Calculated properties

Q: What does transition-state theory with Eckart tunneling on PBE0-D3(BJ)//ωB97X-D3(BJ) give for the protolysis of cyclopentadienyl(nitrosyl)nickel by HI in the gas phase, giving NiI(NO) and cyclopentadiene (remark: the same calculation in ωB97M-V missed its lab check on rates; spin-contaminated)?
A: The log10 of the rate constant in cm³ molecule⁻¹ s⁻¹ (100 °C, high-pressure limit) is -20.4, the log10 of the rate constant in cm³ molecule⁻¹ s⁻¹ (200 °C, high-pressure limit) is -18.6, the log10 of the rate constant in cm³ molecule⁻¹ s⁻¹ (300 °C, high-pressure limit) is -17.4 and the log10 of the rate constant in cm³ molecule⁻¹ s⁻¹ (400 °C, high-pressure limit) is -16.5.